Calculated properties

According to DFT-r2SCAN, MnAlSi2 (P21/m) (remark: the magnetic order is undecided) has a largest atomic moment of 2.47 μB, a magnetisation of 0.41 T, a size of the spin polarisation at Fermi level of 25 % and a lead of parallel spins over the best other order of 0.0 meV per magnetic atom.

According to r2SCAN+rVV10, AuNbSe4 (C2/m) has a volume of 23.1 Å³ per atom.

According to DFT-r2SCAN, CrFe3Ru4 (P4/mmm) has a density of 9.89 g/cm³, an energy above competing phases of 83 meV/atom, a cohesive energy of 5.25 eV/atom and a states at Fermi level of 0.82 per eV per atom.

According to DFT-r2SCAN, HfNbMn3Fe (P63mc) has a bulk modulus of 115 GPa.

According to DFT-r2SCAN, ZrNbF6 (Fm-3m) has a density of 3.32 g/cm³, an energy above competing phases of 211 meV/atom and a cohesive energy of 5.55 eV/atom.

At the r2SCAN+rVV10 level, WMoO5 (P-1) shows a density of 7.48 g/cm³, an energy above competing phases of 24 meV/atom, a cohesive energy of 6.33 eV/atom and a states at Fermi level of 0.16 per eV per atom.

At the r2SCAN+rVV10 level, SnIr2O6 (Pmma) (remark: the magnetic order is undecided) shows a net magnetic moment of 0.00 μB per atom.

According to r2SCAN+rVV10, the (010) facet of claudetite (arsenic trioxide) has a surface energy of 0.14 J/m².

According to HSEsol, Rb2SbCl6 (P4/mmm) has a computed band gap of 0.70 eV.

At the DFT-r2SCAN level, the (111) facet of NiPtF6 (Fm-3m) (remark: perhaps lowered by a distortion) shows a surface energy of 0.49 J/m².

At the DFT-r2SCAN level, GaMo2O6 (P42/mnm) shows a volume of 10.6 Å³ per atom.

According to DFT-r2SCAN, barium hydride (P63/mmc) has a net magnetic moment of 0.00 μB per atom.

At the DFT-r2SCAN level, the (310) facet of ordered Ge0.5Si0.5H (P213) shows a surface energy of 0.79 J/m².

At the r2SCAN+U level, Li6Mn4TeF12 (I-43m) shows a largest atomic moment of 4.06 μB, a magnetisation of 0.00 T and a lead of parallel spins over the best other order of -4 meV per magnetic atom.

According to r2SCAN+U, LiMgZnCoMn2O8 (Cmc21) has a computed least direct gap of 1.81 eV.

According to DFT-r2SCAN, Al6ON3 (P3m1) has an energy above competing phases of 72 meV/atom and a cohesive energy of 5.33 eV/atom.

According to r2SCAN+U, Al2RuVO6 (P1) has a formation energy of -2.55 eV per atom.

At the DFT-r2SCAN level, SrMo2O5 (Pmmm) shows a density of 5.15 g/cm³, an energy above competing phases of 305 meV/atom, a cohesive energy of 5.61 eV/atom and a states at Fermi level of 0.34 per eV per atom.

At the DFT-r2SCAN level, Mg5SiSb2 (I-4m2) shows an energy above competing phases of 18 meV/atom.

At the DFT-r2SCAN level, CaScAlSiO6 (P21/c) shows a bulk modulus of 117 GPa.

According to r2SCAN+U, CoIrO3 (C2/m) has a largest atomic moment of 2.40 μB, a magnetisation of 0.00 T and a lead of parallel spins over the best other order of -35 meV per magnetic atom.

According to DFT-r2SCAN, K2Zn3Po4 (P42/mcm) (ISPIN = 1) has a formation energy of -0.60 eV per atom.

At the DFT-r2SCAN level, Li2AgSiO4 (C2/c) shows a largest atomic moment of 0.39 μB, a magnetisation of 0.00 T and a lead of parallel spins over the best other order of -60 meV per magnetic atom.

According to r2SCAN+rVV10, SrFe2O3(OH)2·9H2O (P-1) has a bulk modulus of 26 GPa.

At the DFT-r2SCAN level, BaIr2O5 (Cmcm) shows a largest atomic moment of 0.52 μB, a magnetisation of 0.00 T and a size of the spin polarisation at Fermi level of 35 %.

At the DFT-r2SCAN level, the (210) facet of KBe4P3 (P-43m) shows a surface energy of 0.54 J/m².

According to diffusion Monte Carlo on cohesion (with LDA's fixed nodes, against r2SCAN+rVV10), SrSiN2 (P21/c) has a correction by diffusion Monte Carlo to the cohesive energy of -0.16 eV per atom.

At the r2SCAN+U level, CuZnO2 (Cmmm) shows a net magnetic moment of 0.00 μB per atom.

At the r2SCAN+rVV10 level, NbMoMn4AlSn (P4/mmm) shows a net magnetic moment of 1.36 μB per atom.

According to DFT-r2SCAN, BAsO3Se (P21) has a computed band gap of 2.24 eV.

According to r2SCAN+U, NaVF3 (Pnma) has a largest atomic moment of 2.27 μB, a magnetisation of 0.00 T and a lead of parallel spins over the best other order of -4 meV per magnetic atom.

According to r2SCAN+rVV10, silver antimony selenide (R-3m) has a shear modulus of 24 GPa and a Young's modulus of 64 GPa.